Computed values

With RPBE//rev-vdW-DF2, we obtain for the surface step Rh(CH3)(CO)2* + H* → Rh(CO)2* + CH4* on the (100) face of rhodium (remark: this method puts whole depositions too far uphill) an energy change of the surface reaction, each species adsorbed on its own of -0.55 eV.

With r2SCAN+rVV10//rev-vdW-DF2, we obtain for the reaction SiH2I2* → SiHI2* + H* on Si-terminated CoSi2(111) precovered with 2.7 Me-amd per nm² (1.49 nm² cell, Me-amd: N,N'-dimethylacetamidinate) (remark: not checked against measurements; the layer rearranges into a lower form than its reference; the layer rearranges into a higher form than its reference, and a lower one may exist; the layer has a lower arrangement that the search missed) an energy change of the surface reaction, each species adsorbed on its own of -0.77 eV.

Calculations on the surface step Ir(C2H4)2(acac)* → Ir(C2H4)2* + acac* on the Ir(100) surface (acac: acetylacetonate) with optB88-vdW//rev-vdW-DF2 (remark: this method puts whole depositions too far uphill; a bond is so stretched that an adsorbate may be little more than its pieces) yield an energy change of the surface reaction, each species adsorbed on its own of -1.10 eV.